DFT results

formula, symmetry, system, theory, remark, result
(101) surface of α-cristobalite SiO₂ with 4.9 Q³ silanols/nm², -, "band of the symmetric C-H stretch of CH3 bonded to C (2 modes per cell) at the reacting site after the step O-H* + Hf(MeCp)2Me(OMe) → O-Hf(MeCp)2Me* + MeOH, simulation cell of 1.6 nm²", rev-vdW-DF2, such values missed their lab check in r2SCAN+rVV10; the product may have lower forms, harmonic wavenumber (intensity-weighted mean) 2938 cm-1
wurtzite GaN, -, "N_Ga defect, charge +3, Cs symmetry, local vibrational mode: the 6th highest of 6, mostly of atoms other than the defect's N, in a phonon gap", r2SCAN, "its lab check passed, but had no case like this", harmonic wavenumber 405 cm-1; harmonic wavenumber (¹⁵N in place of ¹⁴N at the defect's N) 404 cm-1
cubic Y₂O₃, -, "Oᵢ defect, charge 0, C1 symmetry, local vibrational mode: the only one, mainly a stretch of O-O", HSE06 at r²SCAN's lattice, "its lab check passed, but had no case like this", harmonic wavenumber 1011 cm-1
zinc-blende SiGe, -, "Oᵢ–P_Ge, an ordered alloy, charge -1, C2v symmetry, local vibrational mode: the highest of 8, an asymmetric Si-O-Si stretch", HSE06 at r²SCAN's lattice, -, "harmonic wavenumber (64-site cell, one k-point) 726 cm-1"
(101̄0)-oriented β-Si₃N₄ with 4.5 NH₂ and 4.5 NH surface species per nm², -, "band of the N-H stretch of NH bonded to two Si (5 modes per cell) at the reacting site before the step N-H* + HfCl4 → N-HfCl3* + HCl, simulation cell of 1.3 nm²", PBEsol, such values missed their lab check in r2SCAN+rVV10, harmonic wavenumber (intensity-weighted mean) 3393 cm-1
hydroxylated m-ZrO₂(001) surface at a bridging OH coverage of 7.5 nm⁻², -, "band of the skeletal bend at Mo bonded to Cl and five O (mixed with the antisymmetric Zr-O stretch of O bonded to Mo and two Zr; one mode per cell) at the reacting site after the step O-H* + MoO2Cl2 → O-MoO2Cl* + HCl, simulation cell of 1.1 nm²", r²SCAN+rVV10, "such values missed their lab check in r2SCAN+rVV10; the product may have lower forms; less sure, as it couples to atoms that were held", harmonic wavenumber 605 cm-1
ZB InP, -, "Si_In–C_P, charge 0, C3v symmetry, local vibrational mode: the 3rd highest of 6 found about its light atoms, 2-fold degenerate", RPBE at r²SCAN's lattice, further local modes may be missing, "harmonic wavenumber (64-site cell, one k-point) 370 cm-1"
otherwise H-saturated Si(110) surface, -, "band of the Si-Cl stretch of Cl bonded to Si (mixed with the motion of the slab's own bonds; one mode per cell) at the reacting site after the step GaCl3(g) → GaCl2* + Cl* (at two bonded surface atoms (bare Si and bare Si)), simulation cell of 1.3 nm²", rev-vdW-DF2, the product may have lower forms, harmonic wavenumber 492 cm-1
rutile (TiO₂), -, "Hᵢ–Mg_Ti, charge -1, C1 symmetry, local vibrational mode: the 2nd highest of 2, a bend or wag of H across its bond to O", PBEsol at r²SCAN's lattice, the perfect host has unstable modes in r2SCAN, harmonic wavenumber 1012 cm-1
diamond-cubic Ge, -, "Sb_Ge–P_Ge, at the measured lattice, charge 0, C3v symmetry, local vibrational mode: the only one, 2-fold degenerate", RPBE, -, "harmonic wavenumber (64-site cell, one k-point) 375 cm-1"
"α-Al₂O₃(0001) (hydroxylated, bridging OH: 15.3 nm⁻²)", -, "band of the umbrella of CH3 bonded to Si (3 modes per cell) at the reacting site before the step O-SiMe3* + ZnEt2 → O-ZnEt* + SiMe3Et (earlier: SiMe3(NMe2) binds at O-H and loses NMe2 as HNMe2), simulation cell of 1.4 nm²", PBEsol, such values missed their lab check in r2SCAN+rVV10, harmonic wavenumber (intensity-weighted mean) 1187 cm-1
"Mo(110), with half a layer of O in threefold hollows (2×1)", -, "band of the up-and-down vibration of H bonded to three Mo (mixed with the in-plane vibration of H bonded to three Mo; one mode per cell) at the reacting site after the step N2H4 → NHNH2* + H* (N2H4 dissociates at a bond to H), 1.1 nm² cell", PBEsol, such values missed their lab check in r2SCAN+rVV10; the product may have lower forms, harmonic wavenumber 1447 cm-1
"Ir(111) with 0.25 ML of O in fcc hollows, (2×2)", -, "band of the bend of CH bonded to two C and Ru (mixed with the bend of OH bonded to two Ir; the 7th highest in wavenumber of 7 such; one mode per cell) at the reacting site after the step RuCp2 → C10H9Ru* + H* (RuCp2 dissociates at a C-H bond of a ring), simulation cell of 1.0 nm²", r²SCAN+rVV10, such values missed their lab check in r2SCAN+rVV10; the product may have lower forms, harmonic wavenumber 813 cm-1; harmonic wavenumber with D in place of H 605 cm-1
"zinc-blende ZnS(110), with one H2S for each top Zn, a third of them split into SH and H", -, "band of the Mo-S stretch of S bonded to Mo and Zn (one mode per cell) at the reacting site after the step S-H* + MoO2Cl2 → S-MoO2Cl* + HCl, 1.2 nm² cell", r²SCAN+rVV10, the product may have lower forms, harmonic wavenumber 460 cm-1; harmonic wavenumber with D in place of H 463 cm-1
pristine Ru(0001), -, "band of the antisymmetric Ru-C stretch of CH2 bonded to three Ru (the lower in wavenumber of 2 such; one mode per cell) at the reacting site after the step Me* → CH2* + H* (earlier: Me is adsorbed alone), simulation cell of 1.0 nm²", r²SCAN+rVV10, such values missed their lab check in r2SCAN+rVV10; the product may have lower forms, harmonic wavenumber 347 cm-1; harmonic wavenumber with D in place of H 315 cm-1
wurtzite AlN, P63mc, "Si on Al's site next to Ti on Al's site, charge -1, C1 symmetry, local vibrational mode: the only one, mainly a stretch of N-Si", HSE06 at r²SCAN's lattice, -, harmonic wavenumber 971 cm-1
amorphous InGaZnO4 with 6.9 OH per nm², -, "band of the O-H stretch of OH bonded to Ga (one mode per cell) at the reacting site before the step O-ZrCl3* + H2O → O-ZrCl2(OH)* + HCl (earlier: ZrCl4 binds at O-H and loses Cl as HCl), 1.2 nm² cell", PBEsol, "such values missed their lab check in r2SCAN+rVV10; one small patch, and a learned potential made the glass; other bonds also changed, which the equation doesn't show", harmonic wavenumber 3703 cm-1
A-type La₂O₃, -, "N_O–Al_La, charge +2, at a 4-fold site of O, C1 symmetry, local vibrational mode: the highest of 5, mainly a stretch of O-N", r2SCAN, "its lab check passed, but had no case like this", harmonic wavenumber 1031 cm-1; harmonic wavenumber (¹⁵N in place of ¹⁴N at the defect's N) 1012 cm-1; harmonic wavenumber (¹⁸O in place of ¹⁶O at an O 1.38 Å from the defect's N) 1005 cm-1
zinc-blende GaAs, F-43m, "C on As's site next to S on As's site, charge 0, Cs symmetry, local vibrational mode: the 2nd highest of 3", r2SCAN, -, "harmonic wavenumber 566 cm-1; harmonic wavenumber (64-site cell, one k-point) 575 cm-1; harmonic wavenumber (¹³C in place of ¹²C at the defect's C) 546 cm-1"
bixbyite In₂O₃, -, "Oᵢ–Si_In, charge +2, C1 symmetry, local vibrational mode: the 2nd highest of 5, mainly a stretch of O-Si", PBEsol at r²SCAN's lattice, "its lab check passed, but had no case like this", harmonic wavenumber 702 cm-1
"hydroxylated m-HfO₂(1̄11) surface (OH coverage: 2.3 nm⁻² terminal, 2.3 nm⁻² bridging)", -, "band of the antisymmetric Ru-C stretch of CH bonded to two C and Ru (one mode per cell) at the reacting site after the step O-H* + Ru(EtCp)(dmpd) → O-Ru(EtCp)* + Hdmpd (dmpd = 2,4-dimethylpentadienyl), simulation cell of 1.3 nm²", PBEsol, such values missed their lab check in r2SCAN+rVV10; the product may have lower forms, harmonic wavenumber 472 cm-1
B3 AlAs, -, "Si_Al–Be_Al, charge 0, Cs symmetry, local vibrational mode: the 3rd highest of 3", r2SCAN, may lie within the host's longitudinal optical band, "harmonic wavenumber 427 cm-1; harmonic wavenumber (64-site cell, one k-point) 420 cm-1; harmonic wavenumber (³⁰Si in place of ²⁸Si at the defect's Si) 427 cm-1"